Relaxed structures from a DFT study of Mg on Ga's site at the Ga core of the Frank partial of vacancy type in GaAs (F-43m)

They can include metastable forms and reference structures, such as a clean host or a free molecule. Learned potentials proposed many of the starting structures, and made any amorphous part.

The defect in the dipole's cell (As308Ga307Mg, charge -1), relaxed in r2SCAN:
616
Lattice="21.3215 -21.2769 -1.8854 20.0624 21.2769 1.9412 0 0 16.0337" pbc="T T T"
Ga 26.291 -11.039 0.029
As 26.297 -8.584 0.033
Ga 28.55 -7.615 0.011
As 33.073 -7.47 0.028
Ga 7.865 -6.638 0.045
As 28.528 -5.21 0.023
Ga 24.011 -4.548 0.04
As 7.915 -4.168 0.033
As 35.289 -3.741 0.047
Ga 10.278 -3.615 -0.031
Ga 3.352 -2.956 0.031
As 24.054 -2.114 0.015
Ga 26.307 -1.239 -0.012
As 3.497 -0.471 0.043
As 37.715 -0.358 0.049
As 19.105 -18.344 0.093
Ga 21.49 -17.581 0.095
As 21.583 -15.118 0.073
Ga 23.94 -14.338 0.06
Ga 16.951 -14.093 0.078
As 23.971 -11.876 0.05
As 17.004 -11.63 0.071
Ga 19.349 -10.947 0.065
Ga 12.43 -10.399 0.078
As 19.379 -8.499 0.062
As 12.445 -7.944 0.09
Ga 21.701 -7.756 0.051
Ga 14.814 -7.388 0.059
Ga 35.272 -6.267 0.05
As 21.709 -5.313 0.051
As 14.847 -4.957 0.061
Ga 17.194 -4.328 0.066
Ga 30.58 -3.88 0.062
Ga 37.64 -2.855 0.053
As 17.243 -1.91 0.088
Ga 29.538 -1.707 0.135
Ga 19.557 -1.174 0.066
Ga 12.702 -0.594 0.096
Ga 14.96 2.114 0.217
As 12.605 1.737 0.872
Ga 9.475 7.568 1.787
As 27.604 -1.986 1.944
As 7.361 6.182 1.939
As 14.096 7.649 1.923
As 9.533 10.024 1.877
Ga 11.688 11.326 1.906
Ga 27.46 -14.288 2.035
As 27.477 -11.789 2.04
Ga 29.689 -10.614 2.016
As 29.762 -8.158 2.04
Ga 25.148 -7.777 2.041
Ga 31.907 -6.784 2.039
As 25.152 -5.331 2.039
Ga 27.421 -4.424 2.042
As 4.505 -3.834 2.034
Ga 6.894 -3.164 2.035
Ga 34.044 -2.961 2.04
Ga 22.987 -1.251 2.04
As 7.173 -0.651 2.024
As 34.067 -0.306 2.04
Ga 4.812 0.318 2.022
Ga 31.901 1.054 2.045
As 23.001 1.177 2.046
Ga 25.318 1.941 2.035
As 4.969 2.818 2.011
As 32.175 3.524 2.005
Ga 7.376 3.609 2.018
Ga 34.555 4.05 2.022
As 25.309 4.353 2.023
As 18.542 4.521 2.044
Ga 27.653 4.931 2.02
Ga 20.831 5.3 2.027
As 34.66 6.534 2.014
As 27.726 7.365 2.005
As 20.849 7.74 1.994
Ga 30.105 7.869 2.011
Ga 23.163 8.478 1.998
Ga 16.34 8.581 1.963
As 30.124 10.327 2
As 23.189 10.922 1.984
As 16.309 11.022 1.951
Ga 25.528 11.605 1.99
Ga 18.613 11.864 1.965
As 25.563 14.053 1.979
As 18.638 14.32 1.956
Ga 20.976 15.103 1.967
As 21.045 17.563 1.96
As 22.679 -18.408 2.103
Ga 17.932 -17.493 2.096
As 25.119 -15.149 2.067
As 18.063 -15.012 2.082
Ga 20.422 -14.28 2.079
As 20.478 -11.817 2.068
As 13.549 -11.327 2.072
Ga 22.814 -11.049 2.057
Ga 15.901 -10.712 2.075
As 22.837 -8.594 2.052
As 15.923 -8.262 2.075
As 8.958 -7.563 2.056
Ga 18.271 -7.621 2.067
Ga 11.308 -6.961 2.065
As 18.296 -5.185 2.071
As 11.324 -4.477 2.07
Ga 20.612 -4.456 2.058
As 31.904 -4.304 2.06
Ga 13.734 -4.114 2.067
As 20.681 -2.019 2.061
As 13.706 -1.719 2.075
Ga 16.083 -1.077 2.081
Ga 38.951 0.451 2.053
As 16.262 1.313 2.093
Ga 18.53 2.091 2.062
Ga 13.998 5.257 2.127
As 11.574 4.742 2.536
As 12.749 1.497 3.388
As 10.851 6.879 3.662
Ga 12.899 8.275 3.904
As 12.892 10.706 3.921
As 15.148 14.246 3.944
As 17.503 17.597 3.949
As 19.97 20.875 3.95
Ga 26.273 -11.044 4.045
As 26.281 -8.59 4.046
As 12.448 -7.933 4.046
Ga 28.498 -7.55 4.027
As 33.079 -7.48 4.043
As 28.579 -5.16 4.035
Ga 24.022 -4.557 4.048
Ga 30.579 -3.662 4.041
Ga 3.352 -2.959 4.029
Mg 29.302 -1.516 4.009
Ga 26.337 -1.231 4.045
As 3.502 -0.476 4.001
Ga 1.162 0.395 3.997
Ga 35.356 0.508 4.038
As 26.448 1.154 4.044
Ga 21.871 2.014 4.049
Ga 15.047 2.109 4.028
As 8.556 2.614 4.046
As 35.615 3.05 4.035
Ga 3.748 3.651 3.996
As 28.742 4.143 4.048
As 21.922 4.45 4.037
Ga 31.137 4.485 4.041
Ga 24.23 5.188 4.042
Ga 17.436 5.345 4.046
As 31.214 6.947 4.02
Ga 33.578 7.49 4.022
As 24.275 7.62 4.002
As 17.442 7.777 3.988
Ga 26.615 8.276 3.99
Ga 19.738 8.584 3.999
As 26.642 10.711 3.988
As 19.75 11.033 3.976
Ga 29.016 11.254 4.002
Ga 15.13 11.769 3.952
Ga 22.076 11.796 3.984
As 22.12 14.253 3.974
Ga 24.473 14.969 3.985
Ga 17.464 15.127 3.957
Ga 19.869 18.397 3.959
As 19.105 -18.346 4.103
Ga 21.49 -17.587 4.108
As 21.579 -15.124 4.086
Ga 23.934 -14.346 4.075
Ga 16.95 -14.098 4.084
As 23.959 -11.884 4.064
As 17.005 -11.634 4.076
Ga 19.35 -10.948 4.073
Ga 12.437 -10.387 4.062
As 19.382 -8.499 4.07
Ga 21.705 -7.757 4.06
Ga 14.813 -7.368 4.085
Ga 7.857 -6.634 4.06
Ga 35.273 -6.265 4.058
As 21.715 -5.312 4.06
As 14.839 -4.932 4.094
Ga 17.191 -4.326 4.077
As 7.9 -4.161 4.064
As 35.281 -3.738 4.05
Ga 37.633 -2.854 4.064
As 24.086 -2.119 4.051
As 17.243 -1.907 4.066
Ga 19.556 -1.168 4.055
Ga 12.708 -0.787 4.135
As 37.711 -0.355 4.055
Ga 8.247 0.114 4.148
As 30.649 0.573 4.051
As 19.569 1.263 4.091
As 15.175 4.501 4.088
Ga 10.268 -3.64 4.177
Ga 11.032 3.091 4.252
As 10.352 -1.221 4.815
Ga 28.698 1.843 4.782
Ga 9.559 7.33 5.786
As 9.6 9.874 5.832
As 7.349 6.146 5.901
As 13.996 7.521 5.939
Ga 11.69 11.307 5.926
Ga 27.495 -14.309 6.048
As 27.491 -11.805 6.036
Ga 29.718 -10.658 5.955
As 29.774 -8.186 5.994
Ga 25.145 -7.772 6.05
Ga 31.904 -6.782 6.039
Ga 27.422 -4.416 6.026
As 31.904 -4.298 6.025
As 4.469 -3.849 6.043
Ga 4.665 0.339 6.031
Ga 31.972 0.925 6.044
As 22.964 1.167 6.046
Ga 25.252 1.907 6.034
As 4.952 2.821 6
Ga 7.376 3.601 6.018
Ga 34.54 4.042 6.042
As 25.35 4.34 6.029
Ga 27.677 5.067 6.032
Ga 20.815 5.29 6.042
As 34.658 6.526 6.028
As 27.713 7.465 6.017
As 20.861 7.733 5.999
Ga 30.109 7.89 6.017
Ga 16.251 8.514 5.981
Ga 23.173 8.479 6.004
As 30.132 10.343 6.009
As 23.19 10.922 5.991
As 16.283 10.977 5.962
Ga 25.533 11.586 5.998
Ga 18.591 11.842 5.976
As 25.562 14.04 5.991
As 18.626 14.305 5.965
Ga 20.967 15.095 5.973
As 21.043 17.558 5.964
As 22.691 -18.407 6.116
Ga 17.934 -17.492 6.105
As 25.137 -15.15 6.076
As 18.059 -15.011 6.092
Ga 20.418 -14.279 6.088
As 20.475 -11.816 6.078
As 13.537 -11.311 6.08
Ga 22.81 -11.047 6.067
Ga 15.898 -10.727 6.081
As 22.836 -8.591 6.065
As 15.924 -8.283 6.078
As 8.972 -7.57 6.063
Ga 18.269 -7.628 6.075
Ga 11.357 -7.089 6.078
As 25.153 -5.326 6.054
As 18.293 -5.193 6.077
As 11.41 -4.661 6.084
Ga 20.607 -4.462 6.066
Ga 13.746 -4.011 6.101
Ga 6.835 -3.165 6.065
Ga 34.06 -2.978 6.064
As 20.654 -2.027 6.066
As 27.633 -1.981 6.122
As 13.855 -1.567 6.142
Ga 22.965 -1.261 6.059
Ga 16.205 -1.034 6.087
As 6.924 -0.635 6.085
As 34.136 -0.341 6.056
Ga 38.958 0.448 6.06
As 16.063 1.368 6.133
Ga 18.396 2.107 6.079
As 32.174 3.455 6.053
As 18.514 4.534 6.07
Ga 13.901 5.073 6.074
As 12.111 3.429 6.387
As 10.381 -1.185 7.341
Ga 28.626 1.822 7.26
As 10.705 6.862 7.843
Ga 12.834 8.199 7.937
As 12.876 10.657 7.938
Ga 26.291 -11.039 8.045
As 26.297 -8.584 8.048
Ga 28.55 -7.616 8.02
As 28.528 -5.211 8.035
As 7.915 -4.168 8.049
Ga 30.581 -3.885 8.024
Ga 10.278 -3.615 7.985
Ga 3.352 -2.956 8.048
Ga 29.546 -1.709 7.96
Ga 8.334 0.211 7.964
Ga 1.16 0.396 8.037
As 30.547 0.493 8.02
As 26.408 1.147 8.036
As 8.586 2.823 8.046
As 35.62 3.043 8.042
Ga 3.768 3.652 8.006
As 28.74 4.119 8.015
As 21.928 4.448 8.04
Ga 31.127 4.497 8.03
Ga 24.233 5.187 8.016
As 31.209 6.953 8.026
Ga 33.571 7.499 8.027
As 24.273 7.62 8.014
As 17.45 7.778 7.981
Ga 26.612 8.276 8.037
Ga 19.744 8.582 7.992
As 26.639 10.709 8.015
As 19.75 11.03 7.981
Ga 29.01 11.251 8.012
Ga 15.11 11.755 7.958
Ga 22.074 11.792 7.991
As 15.142 14.24 7.953
As 22.111 14.247 7.981
Ga 24.459 14.959 7.989
Ga 17.46 15.126 7.965
As 17.505 17.598 7.957
Ga 19.876 18.4 7.966
As 19.995 20.878 7.958
As 19.106 -18.345 8.111
Ga 21.491 -17.581 8.112
As 21.583 -15.118 8.091
Ga 23.94 -14.338 8.077
Ga 16.942 -14.104 8.095
As 23.971 -11.876 8.067
As 16.999 -11.638 8.088
Ga 19.345 -10.951 8.082
Ga 12.429 -10.401 8.096
As 19.377 -8.502 8.08
As 12.445 -7.946 8.108
Ga 21.7 -7.758 8.07
As 33.073 -7.47 8.053
Ga 14.814 -7.389 8.077
Ga 7.864 -6.637 8.061
Ga 35.272 -6.268 8.071
As 21.709 -5.313 8.07
As 14.848 -4.958 8.078
Ga 24.012 -4.548 8.057
Ga 17.194 -4.329 8.083
As 35.29 -3.741 8.072
Ga 37.641 -2.856 8.077
As 24.06 -2.113 8.074
As 17.244 -1.91 8.105
Ga 19.558 -1.174 8.085
Ga 26.314 -1.237 8.061
Ga 12.702 -0.595 8.109
As 3.497 -0.471 8.06
As 37.716 -0.358 8.07
Ga 35.364 0.506 8.059
As 19.578 1.257 8.051
Ga 21.879 2.012 8.052
As 15.116 4.519 8.117
Ga 17.392 5.348 8.078
Ga 14.961 2.116 8.231
Ga 10.732 4.36 8.159
As 12.605 1.736 8.883
Ga 9.474 7.57 9.804
As 14.096 7.65 9.942
As 9.533 10.026 9.891
Ga 11.689 11.326 9.936
Ga 29.691 -10.624 10.032
As 29.765 -8.165 10.048
Ga 27.423 -4.385 10.035
As 4.506 -3.834 10.05
As 27.731 -1.955 10.036
As 7.174 -0.651 10.04
Ga 4.813 0.318 10.039
Ga 31.864 0.978 10.042
Ga 25.308 1.951 10.046
As 4.969 2.819 10.028
As 32.153 3.469 10.041
Ga 7.376 3.609 10.035
Ga 34.537 4.025 10.042
As 25.304 4.359 10.042
Ga 27.651 4.923 10.037
Ga 20.83 5.302 10.041
As 7.361 6.183 9.956
As 34.648 6.515 10.032
As 27.725 7.36 10.025
As 20.848 7.741 10.009
Ga 30.102 7.87 10.03
Ga 23.162 8.48 10.013
Ga 16.34 8.581 9.98
As 30.122 10.327 10.02
As 23.188 10.924 9.999
As 16.309 11.022 9.967
Ga 25.527 11.606 10.008
Ga 18.614 11.864 9.982
As 25.562 14.054 9.996
As 18.638 14.32 9.973
Ga 20.976 15.103 9.984
As 21.045 17.563 9.977
As 22.681 -18.408 10.12
Ga 17.934 -17.494 10.113
As 25.119 -15.149 10.084
As 18.061 -15.014 10.099
Ga 20.422 -14.279 10.096
Ga 27.461 -14.289 10.052
As 20.479 -11.816 10.085
As 27.476 -11.79 10.057
As 13.545 -11.337 10.089
Ga 22.816 -11.045 10.073
Ga 15.897 -10.718 10.092
As 22.844 -8.588 10.07
As 15.921 -8.267 10.092
Ga 25.156 -7.766 10.054
As 8.957 -7.562 10.073
Ga 18.268 -7.625 10.085
Ga 11.307 -6.961 10.082
Ga 31.898 -6.783 10.055
As 25.159 -5.316 10.057
As 18.294 -5.188 10.088
As 11.323 -4.478 10.087
Ga 20.609 -4.456 10.077
As 31.886 -4.273 10.054
Ga 13.732 -4.114 10.083
Ga 6.894 -3.164 10.051
Ga 34.055 -2.943 10.064
As 20.67 -2.019 10.086
As 13.702 -1.719 10.09
Ga 22.972 -1.251 10.076
Ga 16.078 -1.077 10.094
As 34.067 -0.311 10.057
Ga 38.952 0.451 10.071
As 22.995 1.178 10.062
As 16.262 1.314 10.106
Ga 18.529 2.093 10.075
As 18.542 4.522 10.059
Ga 13.999 5.258 10.144
As 11.574 4.744 10.551
As 12.749 1.499 11.4
As 10.852 6.88 11.678
Ga 12.902 8.272 11.925
As 12.897 10.702 11.944
Ga 28.52 -7.583 12.044
Ga 3.355 -2.959 12.047
Ga 29.529 -1.702 12.034
As 3.504 -0.476 12.018
Ga 1.164 0.395 12.014
Ga 15.047 2.108 12.043
Ga 3.749 3.651 12.014
As 31.208 6.934 12.036
Ga 33.572 7.478 12.038
As 24.272 7.624 12.019
As 17.443 7.776 12.004
Ga 26.613 8.275 12.007
Ga 19.739 8.584 12.015
As 26.641 10.71 12.005
As 19.751 11.032 11.993
Ga 29.014 11.256 12.018
Ga 15.133 11.767 11.971
Ga 22.076 11.796 12.001
As 15.151 14.244 11.962
As 22.121 14.253 11.99
Ga 24.473 14.97 12.001
Ga 17.467 15.126 11.975
As 17.507 17.595 11.969
Ga 19.873 18.397 11.977
As 19.971 20.875 11.968
As 19.108 -18.346 12.12
Ga 21.493 -17.585 12.124
As 21.581 -15.121 12.102
Ga 23.937 -14.342 12.092
Ga 16.941 -14.109 12.101
As 23.963 -11.878 12.08
As 17 -11.642 12.093
Ga 19.347 -10.952 12.09
Ga 26.278 -11.04 12.062
Ga 12.435 -10.39 12.077
As 26.285 -8.581 12.063
As 19.381 -8.502 12.087
As 12.446 -7.935 12.062
Ga 21.706 -7.757 12.076
As 33.075 -7.47 12.06
Ga 14.811 -7.37 12.101
Ga 7.857 -6.633 12.077
Ga 35.276 -6.268 12.075
As 21.716 -5.312 12.077
As 28.501 -5.186 12.053
As 14.836 -4.933 12.111
Ga 24.019 -4.546 12.064
Ga 17.187 -4.327 12.093
As 7.9 -4.16 12.081
Ga 30.556 -3.878 12.058
As 35.282 -3.74 12.068
Ga 37.637 -2.854 12.081
As 24.102 -2.112 12.068
As 17.23 -1.908 12.082
Ga 19.538 -1.167 12.071
Ga 26.381 -1.25 12.059
As 37.708 -0.356 12.073
As 30.535 0.491 12.062
Ga 35.353 0.508 12.056
As 26.401 1.137 12.061
As 19.563 1.264 12.107
Ga 21.864 2.019 12.063
As 8.556 2.614 12.062
As 35.615 3.043 12.052
As 28.736 4.112 12.063
As 15.176 4.5 12.103
As 21.917 4.453 12.053
Ga 31.124 4.471 12.058
Ga 24.224 5.194 12.059
Ga 17.437 5.344 12.062
Ga 10.268 -3.639 12.193
Ga 12.707 -0.785 12.151
Ga 8.247 0.114 12.165
Ga 11.032 3.092 12.266
As 10.352 -1.22 12.833
Ga 28.613 1.819 12.822
Ga 9.561 7.326 13.803
As 9.602 9.872 13.849
As 7.349 6.145 13.918
Ga 11.69 11.31 13.943
Ga 29.72 -10.668 13.974
As 29.778 -8.193 14.02
Ga 4.666 0.339 14.048
As 4.953 2.821 14.017
Ga 7.377 3.6 14.035
As 25.342 4.341 14.043
Ga 27.674 5.055 14.046
As 34.647 6.507 14.045
As 14 7.514 13.956
As 27.71 7.455 14.03
As 20.86 7.733 14.017
Ga 30.104 7.889 14.03
Ga 16.253 8.511 13.998
Ga 23.172 8.48 14.022
As 30.129 10.342 14.024
As 23.19 10.922 14.008
As 16.286 10.974 13.98
Ga 25.533 11.586 14.015
Ga 18.594 11.84 13.993
As 25.562 14.04 14.008
As 18.63 14.303 13.982
Ga 20.97 15.094 13.991
As 21.047 17.557 13.981
As 22.691 -18.407 14.133
Ga 17.934 -17.492 14.12
As 25.137 -15.149 14.093
As 18.06 -15.01 14.108
Ga 20.419 -14.277 14.104
Ga 27.495 -14.311 14.065
As 20.478 -11.813 14.095
As 27.491 -11.806 14.053
As 13.536 -11.312 14.095
Ga 22.813 -11.042 14.084
Ga 15.897 -10.728 14.096
As 22.843 -8.585 14.081
As 15.923 -8.284 14.093
Ga 25.154 -7.761 14.07
As 8.972 -7.57 14.079
Ga 18.267 -7.629 14.091
Ga 11.357 -7.089 14.094
Ga 31.896 -6.78 14.058
As 25.159 -5.312 14.07
As 18.29 -5.195 14.092
As 11.409 -4.662 14.101
Ga 20.604 -4.462 14.08
Ga 27.422 -4.377 14.068
As 31.885 -4.266 14.067
Ga 13.745 -4.01 14.117
As 4.47 -3.849 14.06
Ga 6.836 -3.165 14.082
Ga 34.069 -2.959 14.074
As 20.639 -2.027 14.074
As 27.748 -1.95 14.069
Ga 22.945 -1.263 14.054
Ga 16.201 -1.034 14.106
As 6.924 -0.635 14.101
As 34.126 -0.341 14.072
Ga 38.959 0.449 14.078
Ga 31.922 0.855 14.075
As 22.944 1.166 14.063
Ga 25.226 1.911 14.051
Ga 18.394 2.108 14.097
As 32.15 3.405 14.051
Ga 34.523 4.016 14.055
As 18.512 4.534 14.088
Ga 13.903 5.067 14.091
Ga 20.813 5.29 14.06
As 13.852 -1.566 14.16
As 16.061 1.368 14.151
As 12.111 3.426 14.401
Ga 28.619 1.813 15.297
As 10.381 -1.185 15.36
As 10.706 6.858 15.86
As 12.88 10.652 15.949
Ga 8.334 0.21 15.981
As 26.394 1.145 16.041
Ga 3.768 3.652 16.023
As 28.737 4.115 16.032
Ga 31.125 4.496 16.028
Ga 24.233 5.186 16.035
As 31.207 6.952 16.032
Ga 33.57 7.498 16.041
As 24.273 7.618 16.031
As 17.451 7.776 16
Ga 12.835 8.193 15.95
Ga 19.745 8.581 16.01
As 26.638 10.708 16.03
As 19.751 11.029 15.999
Ga 29.01 11.25 16.028
Ga 15.112 11.752 15.974
Ga 22.075 11.791 16.009
As 15.144 14.238 15.969
As 22.112 14.246 15.999
Ga 24.46 14.959 16.006
Ga 17.463 15.124 15.981
As 17.509 17.596 15.972
Ga 19.879 18.4 15.982
As 19.996 20.878 15.974
Ga 1.16 0.397 16.053
As 30.537 0.499 16.088
Ga 35.36 0.506 16.088
As 19.574 1.257 16.07
Ga 21.874 2.012 16.073
As 8.587 2.822 16.062
As 35.62 3.043 16.058
As 21.927 4.448 16.058
As 15.116 4.516 16.135
Ga 17.392 5.346 16.097
Ga 26.612 8.274 16.05
Ga 10.733 4.355 16.176
